First-principles data

pristine Ir(111), surface Ir atom (bonded to 9 Ir, and to Cl and Si of the adsorbate; 0.1 Å above the adsorbate-free surface's top heavy atom) beside reacted SiHCl3 (split into Cl2Si (on Ir), H (on Ir) and Cl (on Ir)), coverage 0.98 per nm² by r2SCAN on r2SCAN+rVV10 geometries (remark: other products may be lower) → initial-state Bader charge of Ir (no core hole) 0.03 e, Bader charge on Ir in the core-hole state, including the charge of the hole -0.12 e